First-principles data

| Compound | Case | Functional | Remark | Result |
|---|---|---|---|---|
| Mo-substitutional Mn in freestanding ML 2H-MoTe2 | - | hybrid DFT (HSE06) | a hybrid suits the metal reservoir poorly; not checked against measurements | formation energy when neutral (from α-Mn and bcc Mo) 1.22 eV |
| an isolated pair of neutral Ne and Sn atoms | lowest electronic state found, the interaction energy over the bare nuclei's repulsion | scalar-relativistic r2SCAN | not checked against measurements | screening function at an interatomic distance of 0.2 Å 0.254; screening function at an interatomic distance of 0.25 Å 0.195; screening function at an interatomic distance of 0.3 Å 0.154; screening function at an interatomic distance of 0.35 Å 0.125; screening function at an interatomic distance of 0.4 Å 0.103; screening function at an interatomic distance of 0.45 Å 0.0841 |